Computed values

With r2SCAN meta-GGA, we obtain for the La2CrGa6(110) surface (space group Fm-3m) (6.3-Å-thick slab) (remark: not the ground state) a net magnetic moment μ of 0.5 μB/atom.